Computed values

We ran r2SCAN meta-GGA on an O atom (bonded to 1 Ga and 3 Zn; 3.01 Å from the defect) at an O vacancy with one H 2.3 Å away (charge -1; as H on metal; the missing O was bonded to 1 Ga and 3 Zn; the metals nearest to the vacant site are Zn at 1.3 Å, Ga at 1.5 Å, Zn at 2.0 Å, Zn at 2.4 Å and Zn at 3.5 Å) in amorphous Ga-Zn oxide (Ga:Zn = 1:5) (remark: not checked against measurements; a learned potential made the glass; metals trap two of the electrons, and in HSE06 such forms are almost never as stable as charge +1; without the cell's charged background, about 0.2 eV higher per unit of positive charge; with the core hole its sign may differ) and found that its initial-state O 1s binding-energy shift (relative to its element's mean in the defect-free film) is -0.17 eV and its initial-state O 1s binding-energy shift (relative to the same atom without the defect) is -0.05 eV.
We ran r2SCAN meta-GGA on an O atom (bonded to 3 In and 1 Ga; 3.56 Å from the defect) at an O vacancy (charge 0; the missing O was bonded to 1 In, 1 Ga and 1 Zn; nearest metals Zn at 2.1 Å, In at 2.3 Å, Ga at 2.5 Å, Ga at 2.6 Å and Zn at 3.2 Å) in amorphous In-Ga-Zn oxide (In:Ga:Zn = 3:2:1) (remark: not checked against measurements; a learned potential made the glass; with the core hole its sign may differ) and found that its initial-state O 1s binding-energy shift (relative to its element's mean in the defect-free film) is 0.37 eV and its initial-state O 1s binding-energy shift (relative to the same atom without the defect) is 0.04 eV.